{"compound": "NaTl2F3", "space_group": "I4/mmm", "method": "DFT-r2SCAN", "cell volume per atom [Å³/atom]": 19.0}
{"compound": "TiIrGa", "space_group": "Pnma, no. 62", "method": "DFT-PBE", "cell volume per atom [Å³/atom]": 15.9}